Computed values

formula; space group; theory; remark; maximum zone-center phonon frequency (no LO-TO splitting) [1/cm]
HfTiMnPt; P4mm; r²SCAN; without LO-TO splitting; 318